{"compound": "HgSnS (mercury tin sulfide)", "space_group": "P3m1, trigonal", "method": "r2SCAN", "remark": "doubtful", "unit-cell edge length c [Å]": 5.679}